{"formula": "a-HfO2 (6.7 OH/nm²)", "case": "HfCl4 adsorbed on a full inhibitor layer of butylamine (bound by BuNH2 + OH* → C4H10N* + H2O; 4.2 per nm²), surface cell area 1.19 nm², p = 10 Pa", "xc": "transition-state theory on ωB97M-V//r2SCAN+rVV10", "remark": "not checked against measurements; it binds more strongly between the inhibitors; one patch of a glass that a learned potential made; rates may be too high at low temperature; with estimated vibrations", "log10 of the equilibrium fractional coverage by the intact molecule, ignoring reactions (250 °C)": -4.7}